2H-molybdenum(IV) sulfide (P63/mmc, No. 194), H–Nb defect pair (H_i–Nb_Mo), 2H polytype, at the measured lattice, charge 0, Cs symmetry, local vibrational mode: the 3rd highest of 3, a bend or wag of H across its bond to S / HSE06 (remark: the structure may be metastable in r2SCAN; may lie within the host's longitudinal optical band) / harmonic wavenumber: 527 cm-1
clean Cu(111), N atom (bonded to 3 Cu of the surface) of adsorbed atomic N, θ = 1.14 nm⁻² / r2SCAN+rVV10 / bond length N-Cu (to the surface): 1.82 Å / height above the adsorbate-free surface's top heavy atom: 1.1 Å
ZnO (zinc(II) oxide), Pd at the Zn position (Pd_Zn), net spin moment: 2 μB for charge 0, 1 μB for charge -1 / HSE06 + one-dimensional multiphonon theory (remark: such values missed their lab check badly, and real capture can be far faster) / direct multiphonon capture cross-section at 300 K (electron capture at charge 0): 2.1e-18 cm² / direct multiphonon capture cross-section at 150 K (electron capture at charge 0): 3.6e-21 cm² / direct multiphonon capture cross-section at 450 K (electron capture at charge 0): 2.1e-17 cm² / direct multiphonon capture coefficient at 300 K (electron capture at charge 0): 4.9e-11 cm³/s / activation energy of the capture cross-section near 300 K (electron capture at charge 0): 0.18 eV
amorphous InGaZnO4 of low density (4.75 g/cm³), Zn atom (bonded to 4 O; 2.66 Å from the defect) at interstitial H (charge +1; as a hydroxyl; nearest metals Zn at 2.3 Å, Zn at 2.4 Å, In at 2.6 Å, Zn at 2.7 Å and Ga at 2.9 Å) / r2SCAN (remark: such values missed their lab check; a learned potential made the glass) / quadrupole coupling C_Q of ⁶⁷Zn: -23.6 MHz / field-gradient asymmetry η: 0.87
α-cristobalite SiO2(101) slab with single (Q3) silanols at a coverage of 4.9 nm⁻², surface O atom (bonded to Si, and to Hf of the adsorbate; 0.3 Å below the adsorbate-free surface's top heavy atom) beside the adsorbed product of the step O-Hf(NEtMe)3* + iPrOH → O-Hf(NEtMe)2(OiPr)* + HNEtMe (earlier: Hf(NEtMe)4 binds at O-H and loses NEtMe as HNEtMe), θ = 0.61 nm⁻² / r2SCAN+rVV10 (remark: the product may have lower forms) / bond length O-Si: 1.59 Å / bond length O-Hf (to the adsorbate): 1.98 Å
amorphous In-Zn oxide (In:Zn = 2:1), In atom (bonded to 5 O at 2.10 to 2.23 Å), defect-free, quenched sample 2 / HSE06 on r2SCAN geometries (remark: such values missed their lab check, which had only other elements; a learned potential made the glass) / quadrupole coupling C_Q of ¹¹⁵In: 229 MHz
amorphous gallium-zinc oxide (5:1 Ga:Zn), Ga atom (neighbours O at 1.78, 1.85, 1.85 and 1.88 Å; nearest metal Zn at 2.99 Å; 3.89 Å from the defect) at an O vacancy (charge +1; the missing O was bonded to 3 Ga; nearest metals Ga at 1.6 Å, Ga at 2.0 Å, Ga at 2.1 Å, Zn at 3.1 Å and Ga at 3.1 Å) / HSE06 on r2SCAN geometries (remark: not checked against measurements; a learned potential made the glass; this method's Ga and In couplings were 30 to 70% too small in two measured radicals; the isotropic part lacks core polarization; this form is never the stable one in HSE06) / isotropic ⁶⁹Ga hyperfine coupling: 43.6 MHz / principal ⁶⁹Ga hyperfine value (smallest in size): 42.0 MHz / principal ⁶⁹Ga hyperfine value (middle in size): 42.6 MHz / principal ⁶⁹Ga hyperfine value (largest in size): 46.3 MHz
surface reaction NiCl2(ads) + SiI3(ads) → NiCl(ads) + SiClI3(ads) on Si-terminated NiSi2(111) / harmonic transition-state theory on optB88-vdW//rev-vdW-DF2 (remark: the same calculation in rev-vdW-DF2 missed its lab check on barriers; only an estimate, as no saddle converged) / log10 of the forward rate constant in s⁻¹ (200 °C, per site at unit coverages): 7.8 / log10 of the forward rate constant in s⁻¹ (300 °C, per site at unit coverages): 8.7 / log10 of the forward rate constant in s⁻¹ (400 °C, per site at unit coverages): 9.3 / log10 of the backward rate constant in s⁻¹ (300 °C, per site at unit coverages): 13.1
β-Si3N4(0001) with 6.0 OH and 6.0 NH per nm², reaction N-H* + Ru(dmpd)2 → N-Ru(dmpd)* + Hdmpd (Ru(dmpd)2 = bis(2,4-dimethylpentadienyl)ruthenium), 1.50 nm² cell, gas at 10 Pa / transition-state theory on r2SCAN+rVV10 (remark: this method missed its lab check on sticking probabilities; a higher saddle may lie on the way; the slab has a lower form; with estimated vibrations) / log10 of the prefactor of the reaction from the adsorbed state in s⁻¹ (250 °C): 12.9 / log10 of the rate constant of the reaction from the adsorbed state in s⁻¹ (250 °C): -9.4
Rh(111) with adsorbed CH3N(CH2)CH3 / rev-vdW-DF2 / shortest bond from adsorbate C to surface Rh: 2.08 Å / shortest bond from adsorbate N to surface Rh: 2.16 Å / C-N bond length within the adsorbate: 1.48 Å
TiN (titanium mononitride) (Fm-3m, No. 225), free-standing (110) slab, 2.99 nm thick,, thickness of 20 atomic planes / r2SCAN / density of states at the Fermi level: 0.412 states/(eV atom)
SiC (P63mc), Sc on Si's site at the single Shockley stacking fault (3,1) on (0001), 4H polytype, Zhdanov numbers counted towards the Si face, charge -1, relative to its cubic site in the bulk on the polar fault's lower-energy side / PBEsol on rescaled r2SCAN geometries (VASP) (remark: not checked against measurements; uncertain by about 0.005 eV from the potential step across the fault) / site energy (0.9 Å from the fault's middle towards the anion face, in cubic stacking): 0.189 eV / site energy (1.6 Å from the fault's middle towards the cation face, in hexagonal stacking): 0.133 eV / site energy (4.1 Å from the fault's middle towards the cation face, in hexagonal stacking): -0.041 eV
substitutional P on the Si site at the Si-terminated CoSi2(111)/Ta-terminated WC-type TaN(0001) coincidence interface, one solute per 0.86 nm² of interface, lattice-matched at 7:12 surface cells with a 10.9° twist, mismatch strain of -2.2% and -2.2% taken up by TaN / r2SCAN (remark: not checked against measurements; an idealized interface, with no sites tried inside the TaN) / segregation energy from a substitutional site in bulk CoSi2 (negative if bound) (most stable site): -0.58 eV
Li2MgIn (Fm-3m, No. 225), no grain boundaries, completely diffuse surface scattering, orientation average / r2SCAN + a Boltzmann size-effect model (remark: not checked against measurements; its bulk resistivity comes from a calculation that missed its lab check) / thin-film resistivity at 295 K (5 nm thick): 19.8 μΩ cm / thin-film resistivity at 295 K (10 nm thick): 14.5 μΩ cm / thin-film resistivity at 295 K (20 nm thick): 11.6 μΩ cm / thin-film resistivity at 295 K (50 nm thick): 9.80 μΩ cm
gas-phase reaction Ti(NMe2)(OMe)3 → Ti(OMe)3 + NMe2 / a collision-limit estimate on CCSD(T)//PBE0-D3(BJ) (remark: not checked against measurements) / log10 of an upper bound on the high-pressure rate constant in s⁻¹ (200 °C): -12.2 / log10 of an upper bound on the high-pressure rate constant in s⁻¹ (300 °C): -6.4 / log10 of an upper bound on the high-pressure rate constant in s⁻¹ (400 °C): -2.3
baddeleyite-type hafnium dioxide, Ag interstitial (Ag_i), net spin moment: 1 μB for charge +2, 0 μB for charge +1 / HSE06 / transition level above valence band (+2/+1): 1.51 eV / transition level below conduction band (+2/+1): 4.21 eV
L12 ScGa3 / RPBE + Boltzmann transport with electron-phonon scattering (remark: the same calculation in r2SCAN missed its lab check) / phonon-limited resistivity at 295 K: 14.2 μΩ cm / electron mean free path at 295 K, as ρλ over the phonon-limited resistivity: 6.45 nm
gas-phase reaction Cu(iPr-amd) → Cu + iPr-amd, iPr-amd: N,N'-diisopropylacetamidinato / a collision-limit estimate on r2SCAN-D4//PBE0-D3(BJ) (remark: not checked against measurements) / log10 of an upper bound on the high-pressure rate constant in s⁻¹ (200 °C): -11.9 / log10 of an upper bound on the high-pressure rate constant in s⁻¹ (300 °C): -6.9 / log10 of an upper bound on the high-pressure rate constant in s⁻¹ (400 °C): -3.3
atomic Ru adsorbed on Ru(10-11) / r2SCAN+rVV10//rev-vdW-DF2 (remark: the same calculation in rev-vdW-DF2 missed its lab check) / formation energy (against Ru(s)): 0.86 eV
Pca2_1 HfO2:Ce (6.25% of cation sites) with the dopants placed in successive adjacent cation planes perpendicular to the polar phase's c axis, polarization flipped uniformly in a stress-free Hf30Ce2O64 cell, polar layers and nonpolar spacers trading roles / r2SCAN+rVV10 (remark: another path to the same state is lower) / volume per cation site (at the transition state): 35.67 Å³ / calculated band gap (at the transition state): 2.51 eV
CF2 at the mono-H-terminated Si(111) surface, one H per topmost Si, coverage 0.87 per nm², reacted: CHF2 (with H from the surface, on Si) / RPBE-D3//r2SCAN+rVV10 (remark: not checked against measurements; other products may be lower) / reactive adsorption energy from the gas (negative if exothermic): -2.45 eV
H/Ni(111) (single adatom) / transition-state theory on RPBE (remark: the same calculation in r2SCAN+rVV10 missed its lab check on barriers) / rate per path of hopping in the easiest direction (25 °C): 7.3e+10 s⁻¹ / rate per path of hopping in the easiest direction (100 °C): 2.1e+11 s⁻¹ / rate per path of hopping in the easiest direction (250 °C): 7.4e+11 s⁻¹
aqueous [Ru(CH5N)(H2O)5]³⁺, octahedral, doublet, ligand bound by 1 amine N; ligand, in any protonation state: methylamine / B3LYP-D4/C-PCM with no outer waters / bond length from Ru to the ligand's amine N: 2.080 Å / shortest bond length from Ru to water: 2.036 Å / longest bond length from Ru to water: 2.133 Å
clean Mo(110), surface Mo atom (bonded to H and 10 Mo; 0.1 Å above the adsorbate-free surface's top heavy atom) beside intact adsorbed acetylacetone (enol), θ = 0.89 nm⁻² / PBEsol ΔSCF on r2SCAN+rVV10 geometries (remark: its lab check passed, but had no case like this) / core-level Mo 3d5/2 binding energy (from the Fermi level, calibrated to one measured line): 227.77 eV / core-level Mo 3d5/2 binding-energy shift (relative to the substrate's own line): -0.13 eV